Within ωB97X-D3(BJ), gaseous SiCl(OSiH3)⁺ (doublet, cation of: chloro(siloxo)silicon) is found to have a Si-Cl distance (center to ligand) of 1.972 Å, a Si-O distance (center to ligand) of 1.546 Å and a Cl-Si-O angle (at the central atom) of 122 degrees. Within ωB97X-D3(BJ), gaseous SiClBr⁻ (doublet, anion of: bromochlorosilylene) is found to have a Si-Cl distance of 2.200 Å, a Si-Br distance of 2.389 Å and a Br-Si-Cl angle of 98 degrees. the gas-phase ligand-exchange TS for WCl6 + SiH2I2 → WCl5I + SiH2ClI (singlet path) was studied in ωB97X-D3(BJ), where its Si-Cl distance (forming bond) equals 2.22 Å and its Si-Cl Mayer bond order (forming bond) equals 0.78. the product complex of the vapor-phase ligand redistribution SnCl2 + Si2H6 → SnHCl + SiH3SiH2Cl (singlet) was studied in ωB97X-D3(BJ), where its Si-Cl distance (bond that the reaction forms) equals 2.12 Å and its Si-Cl Mayer bond order (bond that the reaction forms) equals 0.92. Within ωB97X-D3(BJ), the transition state of the gas-phase oxidative addition CuI + SiH2Cl2 → Cu(SiH2Cl)ClI (triplet path) is found to have a Si-Cl distance (breaking bond) of 3.20 Å, a Si-Cl Mayer bond order (breaking bond) of 0.11, a Cu-Si distance (forming bond) of 2.64 Å, a Cu-Si Mayer bond order (forming bond) of 0.25, a Cu-Cl distance (forming bond) of 2.15 Å and a Cu-Cl Mayer bond order (forming bond) of 0.84. the intermediate in the aqueous cleavage of the Si-Cl bond of Si(SiH3)3-Cl (a cluster model of silicon after a halogen's etch) by F⁻ (1 further explicit water, etchant at 1 mol/L, associative path; at this point: adduct) was studied in B3LYP-D4/C-PCM, where its Si-Cl distance (bond to the leaving group) equals 2.727 Å, its Si-F distance (new bond) equals 1.723 Å and its angle between the new bond and the bond to the leaving group equals 180 degrees. Within ωB97X-D3(BJ), the gas-phase conversion of SiHCl3 to SiHCl2I via protonolysis by HI with release of HCl is found to have a Si-Cl distance (reacting bond in the first reactant) of 2.03 Å, a Si-Cl Mayer bond order (reacting bond in the first reactant) of 1.22, a Hirshfeld charge on the Si in the first reactant of 0.35 e, a H-I distance (reacting bond in the second reactant) of 1.61 Å and a H-I Mayer bond order (reacting bond in the second reactant) of 0.99. the reactant-side complex (gas-phase oxidative addition, Ni(PF3)3 + SiH2Cl2 → Ni(SiH2Cl)Cl(PF3)3) (singlet) was studied in ωB97X-D3(BJ), where its Si-Cl distance (bond that the reaction breaks) equals 2.05 Å, its Si-Cl Mayer bond order (bond that the reaction breaks) equals 1.17, its Ni-Si distance (bond that the reaction forms) equals 2.30 Å, its Ni-Si Mayer bond order (bond that the reaction forms) equals 0.60, its Ni-Cl distance (bond that the reaction forms) equals 3.64 Å and its Ni-Cl Mayer bond order (bond that the reaction forms) equals 0.00. Within ωB97X-D3(BJ), the transition state for conversion of SiCl4 and HN(CH3)2 into SiCl3N(CH3)2 and HCl by homogeneous vapor-phase protonolysis (singlet path) is found to have a Si-Cl distance (breaking bond) of 2.96 Å, a Si-Cl Mayer bond order (breaking bond) of 0.28, a H-N distance (breaking bond) of 1.10 Å, a H-N Mayer bond order (breaking bond) of 0.69, a Si-N distance (forming bond) of 1.83 Å and a Si-N Mayer bond order (forming bond) of 0.91. Within ωB97X-D3(BJ), the gas-phase ligand-exchange TS for WCl5 + SiH2I2 → WCl4I + SiH2ClI (doublet path) is found to have a Si-Cl distance (forming bond) of 2.30 Å and a Si-Cl Mayer bond order (forming bond) of 0.70. Within ωB97X-D3(BJ), the initial complex formed by RhCl3 and Si2H6 en route to Rh(SiH3)Cl2 and SiH3Cl via gas-phase silylation (singlet) is found to have a Si-Cl distance (bond that the reaction forms) of 3.13 Å and a Si-Cl Mayer bond order (bond that the reaction forms) of 0.04. Within ωB97X-D3(BJ), the transition structure for the gas-phase addition of MoOCl4 to the OSiH2OSiH2OSiH2OSiH2 ring to form MoO(OSiH2OSiH2OSiH2OSiH2Cl)Cl3 (singlet path; second reactant: a molecular model of a siloxane ring of four Si; surface modeled: silica) is found to have a Si-Cl distance (forming bond) of 2.27 Å and a Si-Cl Mayer bond order (forming bond) of 0.73. gaseous SiClBr2 (name: dibromochlorosilyl radical) was studied in ωB97X-D3(BJ), where its Si-Cl distance equals 2.040 Å, its Si-Br distance (center to ligand) equals 2.201 Å, its Br-Si-Br angle equals 110 degrees and its Br-Si-Cl angle equals 109 degrees. the reactant complex of the gas-phase reaction HfCp2Cl2 + cyclo[OSiH2OSiH2] → Hf(OSiH2OSiH2Cl)Cp2Cl (singlet; second reactant: a molecular model of a siloxane ring of two Si; surface modeled: silica) was studied in ωB97X-D3(BJ), where its Si-Cl distance (bond that the reaction forms) equals 2.74 Å and its Si-Cl Mayer bond order (bond that the reaction forms) equals 0.27. the HfCl4···Si(CH3)(OSiH3)3 reactant complex on the gas-phase pathway to Hf(CH3)Cl3 + SiCl(OSiH3)3 (singlet; second reactant: a molecular model of a methyl; surface modeled: a low-k organosilicate) was studied in ωB97X-D3(BJ), where its Si-Cl distance (bond that the reaction forms) equals 3.41 Å and its Si-Cl Mayer bond order (bond that the reaction forms) equals 0.04. the gas-phase protolysis SiHCl3 + HCl → SiCl4 + H2 was studied in ωB97X-D3(BJ), where its Si-Cl distance (new bond in the first product) equals 2.02 Å, its Si-Cl Mayer bond order (new bond in the first product) equals 1.25, its Hirshfeld charge on the Si in the first product equals 0.34 e, its H-H distance (new bond in the second product) equals 0.76 Å and its H-H Mayer bond order (new bond in the second product) equals 1.00. the gas-phase reaction SiCl3(CH2CH2CH3) + SiH(NH2)3 → SiHCl2(CH2CH2CH3) + SiCl(NH2)3 (second reactant: a molecular model of a hydride on nitride; surface modeled: silicon nitride) was studied in ωB97X-D3(BJ), where its Si-Cl distance (reacting bond in the first reactant) equals 2.04 Å, its Si-Cl Mayer bond order (reacting bond in the first reactant) equals 1.20, its Hirshfeld charge on the Si in the first reactant equals 0.36 e, its Si-H distance (reacting bond in the second reactant) equals 1.49 Å, its Si-H Mayer bond order (reacting bond in the second reactant) equals 0.95 and its Hirshfeld charge on the Si in the second reactant equals 0.42 e. Within ωB97X-D3(BJ), the product complex of the gas-phase reaction SiCl3(CH2CH2CH3) + Si(OH)3(Si(OH)3) → Si(OH)3(SiCl2(CH2CH2CH3)) + SiCl(OH)3 (singlet; second reactant: a molecular model of an oxygen vacancy, which is an Si-Si bond; surface modeled: silica) is found to have a Si-Cl distance (bond that the reaction breaks) of 4.40 Å, a Si-Cl Mayer bond order (bond that the reaction breaks) of 0.00, a Si-Si distance (bond that the reaction breaks) of 4.12 Å, a Si-Si Mayer bond order (bond that the reaction breaks) of 0.00, a Si-Si distance (bond that the reaction forms) of 2.33 Å and a Si-Si Mayer bond order (bond that the reaction forms) of 0.88. the SiCl(CH3)3 + Si(CH3)(OSiH3)3 → Si(CH3)4 + SiCl(OSiH3)3 transition state (gas phase) (singlet path, step 1 of 2; second reactant: a molecular model of a methyl; surface modeled: a low-k organosilicate) was studied in ωB97X-D3(BJ) (remark: another of the model's groups binds in the highest saddle, which may lie too low), where its Si-Cl distance (bond that the reaction forms) equals 3.46 Å and its Si-Cl Mayer bond order (bond that the reaction forms) equals 0.08. the transition state of the gas-phase silylation SiCl(CH3)3 + Si2H6 → CH3Si(CH3)2SiH3 + SiH3Cl (singlet path) was studied in ωB97X-D3(BJ), where its Si-Cl distance (breaking bond) equals 2.59 Å, its Si-Cl Mayer bond order (breaking bond) equals 0.42, its Si-Si distance (breaking bond) equals 2.44 Å, its Si-Si Mayer bond order (breaking bond) equals 0.65, its Si-Si distance (forming bond) equals 2.66 Å and its Si-Si Mayer bond order (forming bond) equals 0.42. Si(OSiH3)3-Cl(aq) (before any attack on the bond shown by the dash) was studied in B3LYP-D4/C-PCM, where its Si-Cl distance (bond to the leaving group) equals 2.071 Å. the transition state of the gas-phase oxidative addition Ru(CH3)Cp(CO) + SiH2Cl2 → Ru(SiH2Cl)(CH3)CpCl(CO) (singlet path) was studied in ωB97X-D3(BJ), where its Si-Cl distance (breaking bond) equals 2.14 Å, its Si-Cl Mayer bond order (breaking bond) equals 0.87, its Ru-Si distance (forming bond) equals 2.70 Å, its Ru-Si Mayer bond order (forming bond) equals 0.35, its Ru-Cl distance (forming bond) equals 2.42 Å and its Ru-Cl Mayer bond order (forming bond) equals 0.51. gaseous SiCl (name: chlorosilylidyne radical) was studied in ωB97X-D3(BJ), where its Si-Cl distance equals 2.063 Å. the TS for gas-phase activation of SiH2Cl2 by Co(CO)3 via oxidative addition to form Co(SiH2Cl)Cl(CO)3 (doublet path) was studied in ωB97X-D3(BJ), where its Si-Cl distance (breaking bond) equals 2.23 Å, its Si-Cl Mayer bond order (breaking bond) equals 0.73, its Co-Si distance (forming bond) equals 2.47 Å, its Co-Si Mayer bond order (forming bond) equals 0.51, its Co-Cl distance (forming bond) equals 2.24 Å and its Co-Cl Mayer bond order (forming bond) equals 0.57. gaseous SiCl2(AsH3) was studied in PBE0-D3(BJ), where its Si-Cl distance (centre to ligand) equals 2.132 Å, its Si-As distance (centre to ligand) equals 2.653 Å, its intrinsic atomic orbital charge on the central Si equals 0.42 e and its Bader charge on the central Si equals 1.39 e. the transition state of the gas-phase oxidative addition RhCl(PF3) + SiH2Cl2 → Rh(SiH2Cl)Cl2(PF3) (singlet path, step 2 of 2) was studied in ωB97X-D3(BJ), where its Si-Cl distance (bond that the reaction breaks) equals 2.47 Å, its Si-Cl Mayer bond order (bond that the reaction breaks) equals 0.46, its Rh-Si distance (bond that the reaction forms) equals 2.27 Å, its Rh-Si Mayer bond order (bond that the reaction forms) equals 0.88, its Rh-Cl distance (bond that the reaction forms) equals 2.33 Å and its Rh-Cl Mayer bond order (bond that the reaction forms) equals 0.72. the transition state of the gas-phase protolysis SiH2Cl2 + HCOOH → SiH2ClOCHO + HCl (singlet path) was studied in ωB97X-D3(BJ), where its Si-Cl distance (breaking bond) equals 2.27 Å, its Si-Cl Mayer bond order (breaking bond) equals 0.78, its H-O distance (breaking bond) equals 1.01 Å, its H-O Mayer bond order (breaking bond) equals 0.82, its Si-O distance (forming bond) equals 1.91 Å and its Si-O Mayer bond order (forming bond) equals 0.58. the gas-phase ligand exchange SiHCl3 + BCl3 → SiCl4 + BHCl2 was studied in ωB97X-D3(BJ), where its Si-Cl distance (new bond in the first product) equals 2.02 Å, its Si-Cl Mayer bond order (new bond in the first product) equals 1.25, its Hirshfeld charge on the Si in the first product equals 0.34 e, its B-H distance (new bond in the second product) equals 1.19 Å, its B-H Mayer bond order (new bond in the second product) equals 0.98 and its Hirshfeld charge on the B in the second product equals 0.16 e. the transition state of the gas-phase reaction HfCp2Cl2 + cyclo[CH2SiH2CH2SiH2] → Hf(CH2SiH2CH2SiH2Cl)Cp2Cl (singlet path; second reactant: a molecular model of a carbosilane ring of two Si; surface modeled: a low-k organosilicate) was studied in ωB97X-D3(BJ) (remark: another of the model's groups binds in the highest saddle, which may lie too low), where its Si-Cl distance (forming bond) equals 2.25 Å and its Si-Cl Mayer bond order (forming bond) equals 0.73. Within ωB97X-D3(BJ), the ligand redistribution SiHCl3(g) + Si2H6(g) → SiH2Cl2(g) + SiH3SiH2Cl(g) is found to have a Si-Cl distance (reacting bond in the first reactant) of 2.03 Å, a Si-Cl Mayer bond order (reacting bond in the first reactant) of 1.22, a Hirshfeld charge on the Si in the first reactant of 0.35 e, a Si-H distance (reacting bond in the second reactant) of 1.49 Å, a Si-H Mayer bond order (reacting bond in the second reactant) of 0.95 and a Hirshfeld charge on the Si at the reaction site in the second reactant of 0.2 e. the transition state of the gas-phase reaction WCl5 + Si(OH)(OSiH3)3 → W(OH)Cl4 + SiCl(OSiH3)3 (doublet path; second reactant: a molecular model of a lone silanol; surface modeled: silica) was studied in ωB97X-D3(BJ), where its Si-Cl distance (forming bond) equals 2.34 Å and its Si-Cl Mayer bond order (forming bond) equals 0.60. Within ωB97X-D3(BJ), the MoOCl4 + SiH(OSiH3)3 → MoH(O)Cl3 + SiCl(OSiH3)3 transition state (gas phase) (singlet path; second reactant: a molecular model of a hydride; surface modeled: silica) is found to have a Si-Cl distance (forming bond) of 2.55 Å and a Si-Cl Mayer bond order (forming bond) of 0.42.